Relaxed structures from a DFT study of atomic H adsorbed on Si-terminated NiSi2(111) precovered with 5.2 H per nm²

They can include metastable forms and reference structures, such as a clean host or a free molecule. Learned potentials proposed many of the starting structures, and made any amorphous part.

A slab (H6Ni36Si72), relaxed in rev-vdW-DF2 with the first 54 atoms held:
114
Lattice="11.5344 0 0 -5.7672 9.9891 0 0 0 25" pbc="T T F"
Si 0 2.22 6
Si 3.845 2.22 6
Si 7.69 2.22 6
Si -1.922 5.55 6
Si 1.922 5.55 6
Si 5.767 5.55 6
Si -3.845 8.879 6
Si 0 8.879 6
Si 3.845 8.879 6
Ni 1.922 1.11 6.785
Ni 5.767 1.11 6.785
Ni 9.612 1.11 6.785
Ni 0 4.44 6.785
Ni 3.845 4.44 6.785
Ni 7.69 4.44 6.785
Ni -1.922 7.769 6.785
Ni 1.922 7.769 6.785
Ni 5.767 7.769 6.785
Si 0 0 7.57
Si 3.845 0 7.57
Si 7.69 0 7.57
Si -1.922 3.33 7.57
Si 1.922 3.33 7.57
Si 5.767 3.33 7.57
Si -3.845 6.659 7.57
Si 0 6.659 7.57
Si 3.845 6.659 7.57
Si 1.922 1.11 9.139
Si 5.767 1.11 9.139
Si 9.612 1.11 9.139
Si 0 4.44 9.139
Si 3.845 4.44 9.139
Si 7.69 4.44 9.139
Si -1.922 7.769 9.139
Si 1.922 7.769 9.139
Si 5.767 7.769 9.139
Ni 0 0 9.924
Ni 3.845 0 9.924
Ni 7.69 0 9.924
Ni -1.922 3.33 9.924
Ni 1.922 3.33 9.924
Ni 5.767 3.33 9.924
Ni -3.845 6.659 9.924
Ni 0 6.659 9.924
Ni 3.845 6.659 9.924
Si 0 2.22 10.709
Si 3.845 2.22 10.709
Si 7.69 2.22 10.709
Si -1.922 5.55 10.709
Si 1.922 5.55 10.709
Si 5.767 5.55 10.709
Si -3.845 8.879 10.709
Si 0 8.879 10.709
Si 3.845 8.879 10.709
Si -1.896 3.309 12.296
Si 1.953 3.312 12.298
Si 5.796 3.309 12.278
Si -3.817 6.643 12.288
Si 0.031 6.646 12.296
Si 3.877 6.641 12.289
Si -5.735 9.97 12.289
Si -1.891 9.975 12.278
Si 1.953 9.971 12.277
Ni 3.883 2.198 13.037
Ni 7.712 2.194 13.036
Ni 5.8 5.53 13.036
Ni -3.811 8.861 13.036
Ni 0.034 8.873 13.036
Ni 3.88 8.859 13.033
Ni 0.03 2.189 13.064
Ni -1.9 5.537 13.061
Ni 1.964 5.538 13.064
Si 1.967 1.088 13.825
Si 9.634 1.086 13.823
Si 0.033 4.42 13.764
Si 3.886 4.412 13.825
Si 7.717 4.41 13.822
Si 5.802 7.749 13.795
Si -1.884 7.761 13.822
Si 1.954 7.762 13.823
Si 5.8 1.091 13.867
Si 7.731 2.18 15.447
Si 0.054 8.863 15.447
Si 0.057 2.174 15.529
Si 3.913 2.18 15.451
Si -1.879 5.524 15.526
Si 1.99 5.523 15.529
Si 5.82 5.52 15.476
Si -3.793 8.848 15.476
Si 3.904 8.845 15.476
Ni 0.055 4.408 15.998
Ni 5.824 7.736 16.04
Ni 1.997 1.073 16.086
Ni 9.649 1.071 16.082
Ni 3.915 4.393 16.086
Ni 7.729 4.393 16.082
Ni -1.863 7.758 16.082
Ni 1.974 7.757 16.082
Ni 5.824 1.077 16.173
Si -1.863 3.299 16.892
Si 1.973 3.3 16.895
Si 5.823 3.313 16.914
Si -3.795 6.631 16.913
Si 0.056 6.623 16.892
Si 3.908 6.632 16.917
Si -5.712 9.948 16.917
Si -1.88 9.949 16.914
Si 1.989 9.951 16.91
H -1.746 3.375 18.39
H 1.84 3.377 18.391
H 0.048 6.484 18.389
H -3.784 6.624 18.417
H 3.888 6.63 18.422
H -5.72 9.966 18.422

A slab (H6Ni36Si72), relaxed in rev-vdW-DF2 with the first 54 atoms held:
114
Lattice="11.5344 0 0 -5.7672 9.9891 0 0 0 25" pbc="T T F"
Si 0 2.22 6
Si 3.845 2.22 6
Si 7.69 2.22 6
Si -1.922 5.55 6
Si 1.922 5.55 6
Si 5.767 5.55 6
Si -3.845 8.879 6
Si 0 8.879 6
Si 3.845 8.879 6
Ni 1.922 1.11 6.785
Ni 5.767 1.11 6.785
Ni 9.612 1.11 6.785
Ni 0 4.44 6.785
Ni 3.845 4.44 6.785
Ni 7.69 4.44 6.785
Ni -1.922 7.769 6.785
Ni 1.922 7.769 6.785
Ni 5.767 7.769 6.785
Si 0 0 7.57
Si 3.845 0 7.57
Si 7.69 0 7.57
Si -1.922 3.33 7.57
Si 1.922 3.33 7.57
Si 5.767 3.33 7.57
Si -3.845 6.659 7.57
Si 0 6.659 7.57
Si 3.845 6.659 7.57
Si 1.922 1.11 9.139
Si 5.767 1.11 9.139
Si 9.612 1.11 9.139
Si 0 4.44 9.139
Si 3.845 4.44 9.139
Si 7.69 4.44 9.139
Si -1.922 7.769 9.139
Si 1.922 7.769 9.139
Si 5.767 7.769 9.139
Ni 0 0 9.924
Ni 3.845 0 9.924
Ni 7.69 0 9.924
Ni -1.922 3.33 9.924
Ni 1.922 3.33 9.924
Ni 5.767 3.33 9.924
Ni -3.845 6.659 9.924
Ni 0 6.659 9.924
Ni 3.845 6.659 9.924
Si 0 2.22 10.709
Si 3.845 2.22 10.709
Si 7.69 2.22 10.709
Si -1.922 5.55 10.709
Si 1.922 5.55 10.709
Si 5.767 5.55 10.709
Si -3.845 8.879 10.709
Si 0 8.879 10.709
Si 3.845 8.879 10.709
Si -1.891 3.311 12.286
Si 1.955 3.307 12.276
Si 5.797 3.307 12.288
Si -3.812 6.641 12.298
Si 0.03 6.636 12.286
Si 3.876 6.639 12.296
Si -5.731 9.976 12.288
Si -1.887 9.97 12.279
Si 1.953 9.971 12.287
Ni 0.041 2.204 13.039
Ni 3.876 2.19 13.032
Ni 7.718 2.193 13.041
Ni -1.885 5.529 13.048
Ni 1.954 5.52 13.04
Ni -3.801 8.872 13.045
Ni 0.034 8.861 13.035
Ni 5.796 5.521 13.063
Ni 3.878 8.866 13.056
Si 5.801 1.09 13.83
Si 9.654 1.099 13.819
Si 0.038 4.416 13.846
Si 3.875 4.401 13.822
Si 7.73 4.412 13.815
Si -1.882 7.745 13.825
Si 1.951 7.742 13.782
Si 5.814 7.754 13.772
Si 1.958 1.096 13.852
Si 3.901 2.174 15.445
Si 0.067 2.188 15.45
Si 7.743 2.18 15.481
Si -1.851 5.517 15.489
Si 1.975 5.511 15.478
Si 5.83 5.495 15.529
Si 0.059 8.843 15.476
Si -3.78 8.851 15.485
Si 3.907 8.852 15.523
Ni 1.983 7.732 16.022
Ni 5.834 7.726 16.009
Ni 1.987 1.079 16.135
Ni 5.816 1.069 16.092
Ni 9.678 1.093 16.078
Ni 0.066 4.394 16.128
Ni 3.89 4.384 16.082
Ni 7.77 4.395 16.072
Ni -1.861 7.744 16.085
Si -1.866 3.288 16.911
Si 1.99 3.293 16.91
Si 5.831 3.289 16.92
Si -3.786 6.626 16.893
Si 0.07 6.637 16.915
Si 3.907 6.626 16.881
Si -5.71 9.938 16.903
Si 1.983 9.944 16.905
Si -1.851 9.95 16.923
H 5.874 3.351 18.423
H 7.672 6.617 18.394
H 0.11 6.658 18.419
H 3.949 6.679 18.383
H 5.776 9.835 18.403
H 2.027 9.904 18.407

A slab (H6Ni36Si72), relaxed in rev-vdW-DF2 with the first 54 atoms held:
114
Lattice="11.5344 0 0 -5.7672 9.9891 0 0 0 25" pbc="T T F"
Si 0 2.22 6
Si 3.845 2.22 6
Si 7.69 2.22 6
Si -1.922 5.55 6
Si 1.922 5.55 6
Si 5.767 5.55 6
Si -3.845 8.879 6
Si 0 8.879 6
Si 3.845 8.879 6
Ni 1.922 1.11 6.785
Ni 5.767 1.11 6.785
Ni 9.612 1.11 6.785
Ni 0 4.44 6.785
Ni 3.845 4.44 6.785
Ni 7.69 4.44 6.785
Ni -1.922 7.769 6.785
Ni 1.922 7.769 6.785
Ni 5.767 7.769 6.785
Si 0 0 7.57
Si 3.845 0 7.57
Si 7.69 0 7.57
Si -1.922 3.33 7.57
Si 1.922 3.33 7.57
Si 5.767 3.33 7.57
Si -3.845 6.659 7.57
Si 0 6.659 7.57
Si 3.845 6.659 7.57
Si 1.922 1.11 9.139
Si 5.767 1.11 9.139
Si 9.612 1.11 9.139
Si 0 4.44 9.139
Si 3.845 4.44 9.139
Si 7.69 4.44 9.139
Si -1.922 7.769 9.139
Si 1.922 7.769 9.139
Si 5.767 7.769 9.139
Ni 0 0 9.924
Ni 3.845 0 9.924
Ni 7.69 0 9.924
Ni -1.922 3.33 9.924
Ni 1.922 3.33 9.924
Ni 5.767 3.33 9.924
Ni -3.845 6.659 9.924
Ni 0 6.659 9.924
Ni 3.845 6.659 9.924
Si 0 2.22 10.709
Si 3.845 2.22 10.709
Si 7.69 2.22 10.709
Si -1.922 5.55 10.709
Si 1.922 5.55 10.709
Si 5.767 5.55 10.709
Si -3.845 8.879 10.709
Si 0 8.879 10.709
Si 3.845 8.879 10.709
Si -1.89 3.31 12.289
Si 1.956 3.31 12.29
Si 5.8 3.311 12.289
Si -3.811 6.64 12.29
Si 0.033 6.64 12.289
Si 3.877 6.64 12.289
Si -5.734 9.97 12.289
Si -1.89 9.97 12.289
Si 1.956 9.969 12.29
Ni 0.035 2.2 13.043
Ni 3.88 2.199 13.043
Ni 7.724 2.199 13.043
Ni -1.887 5.529 13.043
Ni 1.957 5.529 13.043
Ni 5.802 5.53 13.043
Ni -3.81 8.859 13.043
Ni 0.035 8.859 13.043
Ni 3.88 8.858 13.043
Si 1.959 1.083 13.82
Si 5.799 1.091 13.82
Si 9.653 1.092 13.82
Si 0.032 4.421 13.82
Si 3.886 4.421 13.82
Si 7.726 4.413 13.82
Si 1.959 7.742 13.82
Si -1.881 7.751 13.82
Si 5.799 7.751 13.82
Si 0.06 2.181 15.487
Si 3.911 2.181 15.487
Si 7.752 2.186 15.487
Si -1.856 5.51 15.487
Si 1.985 5.515 15.487
Si 5.827 5.511 15.487
Si -3.782 8.845 15.487
Si 0.06 8.84 15.487
Si 3.911 8.84 15.487
Ni 1.985 1.08 16.077
Ni 5.838 1.068 16.076
Ni 9.668 1.069 16.077
Ni 0.07 4.398 16.076
Ni 3.901 4.398 16.077
Ni 7.752 4.41 16.077
Ni -1.866 7.728 16.077
Ni 1.985 7.74 16.077
Ni 5.838 7.728 16.076
Si -1.861 3.294 16.908
Si 1.983 3.294 16.919
Si 5.828 3.292 16.908
Si -3.784 6.623 16.919
Si 0.061 6.622 16.908
Si 3.906 6.623 16.908
Si -5.706 9.952 16.908
Si -1.861 9.953 16.908
Si 1.983 9.953 16.919
H -1.862 3.296 18.411
H 5.826 3.289 18.412
H 0.06 6.619 18.411
H 3.906 6.625 18.412
H -5.708 9.948 18.411
H -1.861 9.955 18.412

A slab (H6Ni36Si72), relaxed in rev-vdW-DF2 with the first 54 atoms held:
114
Lattice="11.5344 0 0 -5.7672 9.9891 0 0 0 25" pbc="T T F"
Si 0 2.22 6
Si 3.845 2.22 6
Si 7.69 2.22 6
Si -1.922 5.55 6
Si 1.922 5.55 6
Si 5.767 5.55 6
Si -3.845 8.879 6
Si 0 8.879 6
Si 3.845 8.879 6
Ni 1.922 1.11 6.785
Ni 5.767 1.11 6.785
Ni 9.612 1.11 6.785
Ni 0 4.44 6.785
Ni 3.845 4.44 6.785
Ni 7.69 4.44 6.785
Ni -1.922 7.769 6.785
Ni 1.922 7.769 6.785
Ni 5.767 7.769 6.785
Si 0 0 7.57
Si 3.845 0 7.57
Si 7.69 0 7.57
Si -1.922 3.33 7.57
Si 1.922 3.33 7.57
Si 5.767 3.33 7.57
Si -3.845 6.659 7.57
Si 0 6.659 7.57
Si 3.845 6.659 7.57
Si 1.922 1.11 9.139
Si 5.767 1.11 9.139
Si 9.612 1.11 9.139
Si 0 4.44 9.139
Si 3.845 4.44 9.139
Si 7.69 4.44 9.139
Si -1.922 7.769 9.139
Si 1.922 7.769 9.139
Si 5.767 7.769 9.139
Ni 0 0 9.924
Ni 3.845 0 9.924
Ni 7.69 0 9.924
Ni -1.922 3.33 9.924
Ni 1.922 3.33 9.924
Ni 5.767 3.33 9.924
Ni -3.845 6.659 9.924
Ni 0 6.659 9.924
Ni 3.845 6.659 9.924
Si 0 2.22 10.709
Si 3.845 2.22 10.709
Si 7.69 2.22 10.709
Si -1.922 5.55 10.709
Si 1.922 5.55 10.709
Si 5.767 5.55 10.709
Si -3.845 8.879 10.709
Si 0 8.879 10.709
Si 3.845 8.879 10.709
Si -1.885 3.312 12.282
Si 1.948 3.313 12.279
Si 5.8 3.311 12.29
Si -3.809 6.637 12.274
Si 0.031 6.645 12.268
Si 3.873 6.639 12.274
Si -5.737 9.972 12.292
Si -1.899 9.97 12.288
Si 1.959 9.973 12.289
Ni -1.871 5.528 13.047
Ni 1.941 5.529 13.047
Ni 5.802 5.532 13.033
Ni 3.874 8.845 13.05
Ni 0.031 8.855 13.036
Ni 0.035 2.22 13.067
Ni 3.867 2.208 13.067
Ni 7.735 2.21 13.07
Ni -3.811 8.84 13.05
Si 1.95 1.073 13.813
Si 5.801 1.086 13.755
Si 9.656 1.077 13.813
Si 3.881 4.432 13.812
Si 7.727 4.434 13.815
Si -1.884 7.74 13.842
Si 1.955 7.742 13.84
Si 0.037 4.421 13.876
Si 5.8 7.739 13.86
Si -1.86 5.52 15.427
Si 1.964 5.522 15.427
Si 5.821 5.516 15.438
Si 0.053 8.885 15.435
Si 0.051 2.178 15.501
Si 3.884 2.188 15.519
Si 7.758 2.187 15.52
Si -3.795 8.815 15.462
Si 3.902 8.814 15.462
Ni 5.821 1.096 15.992
Ni 1.962 1.037 16.068
Ni 9.677 1.036 16.069
Ni 3.885 4.429 16.075
Ni 7.757 4.427 16.078
Ni -1.842 7.717 16.131
Ni 1.952 7.719 16.13
Ni 0.053 4.403 16.196
Ni 5.822 7.712 16.167
Si 2.003 3.249 16.912
Si 9.64 3.248 16.912
Si 5.822 3.295 16.881
Si -3.781 6.606 16.906
Si 3.885 6.604 16.909
Si 0.056 6.674 16.902
Si -5.714 9.952 16.925
Si -1.853 9.96 16.888
Si 1.962 9.96 16.89
H 0.047 5.161 17.658
H 3.988 0.072 18.387
H 7.641 0.071 18.388
H 2.036 3.195 18.413
H 5.811 3.182 18.381
H 9.612 3.19 18.413

A slab (H7Ni36Si72), relaxed in rev-vdW-DF2 with the first 54 atoms held:
115
Lattice="11.5344 0 0 -5.7672 9.9891 0 0 0 25" pbc="T T F"
Si 0 2.22 6
Si 3.845 2.22 6
Si 7.69 2.22 6
Si -1.922 5.55 6
Si 1.922 5.55 6
Si 5.767 5.55 6
Si -3.845 8.879 6
Si 0 8.879 6
Si 3.845 8.879 6
Ni 1.922 1.11 6.785
Ni 5.767 1.11 6.785
Ni 9.612 1.11 6.785
Ni 0 4.44 6.785
Ni 3.845 4.44 6.785
Ni 7.69 4.44 6.785
Ni -1.922 7.769 6.785
Ni 1.922 7.769 6.785
Ni 5.767 7.769 6.785
Si 0 0 7.57
Si 3.845 0 7.57
Si 7.69 0 7.57
Si -1.922 3.33 7.57
Si 1.922 3.33 7.57
Si 5.767 3.33 7.57
Si -3.845 6.659 7.57
Si 0 6.659 7.57
Si 3.845 6.659 7.57
Si 1.922 1.11 9.139
Si 5.767 1.11 9.139
Si 9.612 1.11 9.139
Si 0 4.44 9.139
Si 3.845 4.44 9.139
Si 7.69 4.44 9.139
Si -1.922 7.769 9.139
Si 1.922 7.769 9.139
Si 5.767 7.769 9.139
Ni 0 0 9.924
Ni 3.845 0 9.924
Ni 7.69 0 9.924
Ni -1.922 3.33 9.924
Ni 1.922 3.33 9.924
Ni 5.767 3.33 9.924
Ni -3.845 6.659 9.924
Ni 0 6.659 9.924
Ni 3.845 6.659 9.924
Si 0 2.22 10.709
Si 3.845 2.22 10.709
Si 7.69 2.22 10.709
Si -1.922 5.55 10.709
Si 1.922 5.55 10.709
Si 5.767 5.55 10.709
Si -3.845 8.879 10.709
Si 0 8.879 10.709
Si 3.845 8.879 10.709
Si -1.892 3.31 12.277
Si 1.953 3.312 12.289
Si 5.799 3.312 12.278
Si -3.816 6.635 12.289
Si 0.029 6.639 12.297
Si 3.875 6.64 12.298
Si -5.735 9.973 12.291
Si -1.892 9.974 12.291
Si 1.954 9.979 12.289
Ni 0.031 2.199 13.029
Ni 3.882 2.201 13.031
Ni 7.724 2.208 13.031
Ni -1.897 5.519 13.04
Ni 5.802 5.52 13.039
Ni -3.811 8.862 13.046
Ni 1.953 5.522 13.06
Ni 0.031 8.872 13.051
Ni 3.88 8.873 13.053
Si 1.958 1.099 13.794
Si 5.808 1.101 13.826
Si 9.643 1.101 13.828
Si 0.029 4.41 13.821
Si 3.883 4.411 13.823
Si -1.889 7.739 13.781
Si 5.803 7.74 13.784
Si 1.957 7.751 13.771
Si 7.723 4.415 13.85
Si 7.746 2.193 15.441
Si 0.057 2.181 15.469
Si 3.899 2.183 15.469
Si -1.874 5.505 15.477
Si 1.981 5.495 15.526
Si 5.832 5.504 15.477
Si -3.788 8.843 15.517
Si 0.057 8.854 15.518
Si 3.904 8.852 15.52
Ni 1.979 1.076 16.036
Ni -1.863 7.728 16.02
Ni 1.98 7.727 16.008
Ni 5.823 7.726 16.023
Ni 5.829 1.093 16.088
Ni 9.665 1.091 16.089
Ni 0.042 4.391 16.08
Ni 3.917 4.391 16.082
Ni 7.747 4.394 16.134
Si -1.862 3.285 16.917
Si 1.978 3.279 16.917
Si 5.817 3.286 16.915
Si -3.786 6.637 16.9
Si 0.055 6.626 16.88
Si 3.904 6.627 16.884
Si -5.701 9.948 16.907
Si -1.872 9.948 16.902
Si 1.98 9.945 16.903
H 1.97 3.302 18.422
H -3.783 6.712 18.402
H 0.1 6.682 18.382
H 3.84 6.685 18.386
H 1.97 9.814 18.402
H -5.702 9.888 18.409
H -1.886 9.884 18.404

A slab (H7Ni36Si72), relaxed in rev-vdW-DF2 with the first 54 atoms held:
115
Lattice="11.5344 0 0 -5.7672 9.9891 0 0 0 25" pbc="T T F"
Si 0 2.22 6
Si 3.845 2.22 6
Si 7.69 2.22 6
Si -1.922 5.55 6
Si 1.922 5.55 6
Si 5.767 5.55 6
Si -3.845 8.879 6
Si 0 8.879 6
Si 3.845 8.879 6
Ni 1.922 1.11 6.785
Ni 5.767 1.11 6.785
Ni 9.612 1.11 6.785
Ni 0 4.44 6.785
Ni 3.845 4.44 6.785
Ni 7.69 4.44 6.785
Ni -1.922 7.769 6.785
Ni 1.922 7.769 6.785
Ni 5.767 7.769 6.785
Si 0 0 7.57
Si 3.845 0 7.57
Si 7.69 0 7.57
Si -1.922 3.33 7.57
Si 1.922 3.33 7.57
Si 5.767 3.33 7.57
Si -3.845 6.659 7.57
Si 0 6.659 7.57
Si 3.845 6.659 7.57
Si 1.922 1.11 9.139
Si 5.767 1.11 9.139
Si 9.612 1.11 9.139
Si 0 4.44 9.139
Si 3.845 4.44 9.139
Si 7.69 4.44 9.139
Si -1.922 7.769 9.139
Si 1.922 7.769 9.139
Si 5.767 7.769 9.139
Ni 0 0 9.924
Ni 3.845 0 9.924
Ni 7.69 0 9.924
Ni -1.922 3.33 9.924
Ni 1.922 3.33 9.924
Ni 5.767 3.33 9.924
Ni -3.845 6.659 9.924
Ni 0 6.659 9.924
Ni 3.845 6.659 9.924
Si 0 2.22 10.709
Si 3.845 2.22 10.709
Si 7.69 2.22 10.709
Si -1.922 5.55 10.709
Si 1.922 5.55 10.709
Si 5.767 5.55 10.709
Si -3.845 8.879 10.709
Si 0 8.879 10.709
Si 3.845 8.879 10.709
Si -1.893 3.318 12.271
Si 1.948 3.306 12.291
Si 5.8 3.309 12.279
Si -3.823 6.64 12.271
Si 0.029 6.643 12.29
Si 3.875 6.643 12.305
Si -5.74 9.97 12.286
Si -1.897 9.971 12.283
Si 1.957 9.974 12.293
Ni 0.02 2.197 13.045
Ni 3.876 2.2 13.03
Ni 7.735 2.208 13.048
Ni -1.9 5.537 13.023
Ni 5.805 5.519 13.04
Ni -3.817 8.857 13.031
Ni 1.945 5.514 13.069
Ni 0.025 8.867 13.061
Ni 3.887 8.878 13.091
Si 1.958 1.087 13.799
Si 5.801 1.103 13.813
Si 0.012 4.414 13.823
Si 3.885 4.412 13.827
Si 1.952 7.746 13.758
Si 5.811 7.735 13.825
Si -1.898 7.75 13.815
Si 9.645 1.103 13.871
Si 7.727 4.42 13.857
Si 7.74 2.204 15.435
Si -1.89 5.554 15.405
Si 0.05 2.183 15.459
Si 3.891 2.181 15.468
Si 1.965 5.485 15.533
Si 5.838 5.494 15.454
Si -3.794 8.848 15.462
Si 0.033 8.85 15.515
Si 3.912 8.84 15.55
Ni 1.967 1.079 16.043
Ni 1.967 7.719 15.992
Ni 5.826 1.098 16.073
Ni 0.005 4.388 16.088
Ni 3.912 4.392 16.09
Ni -1.888 7.741 16.081
Ni 5.841 7.706 16.084
Ni 9.661 1.083 16.184
Ni 7.763 4.396 16.168
Si 1.969 3.28 16.928
Si 5.802 3.284 16.924
Si -1.862 3.361 16.921
Si -3.784 6.638 16.919
Si 0.045 6.626 16.886
Si 3.894 6.616 16.889
Si -5.669 9.923 16.924
Si 1.94 9.914 16.88
Si -1.882 9.969 16.923
H 9.646 1.843 17.647
H 1.931 3.342 18.431
H 0.169 6.706 18.383
H 3.748 6.716 18.382
H 1.939 9.8 18.378
H 5.793 9.928 18.426
H -1.838 9.967 18.427
